Within TASK, near-interface oxygen vacancy in a-Al₂O₃/a-InGa₃Zn₂O₈ (layer: amorphous InGa₃Zn₂O₈, distance from interface 1: 6.3 Å, bonded atoms: 1 Ga + 2 In + 1 Zn) (remark: one site in one model; shallow levels aren't counted; a lower structure may be missing) is found to have a stable charge with the Fermi level at the VBM of amorphous InGa3Zn2O8 of 2 e and a stable charge with the Fermi level at the CBM of amorphous InGa3Zn2O8 of 0.00 e.

an O vacancy near the interface of amorphous HfO2 on amorphous InGa3Zn2O8 (0.7 Å into the amorphous InGa3Zn2O8 from interface 1) was studied in TASK (remark: one site in one model; shallow levels aren't counted; a nearby site is lower; a lower state of another sort isn't counted; a lower structure may be missing), where its stable charge with the Fermi level at the VBM of amorphous InGa3Zn2O8 equals 2 e and its stable charge with the Fermi level at the CBM of amorphous InGa3Zn2O8 equals 0.00 e.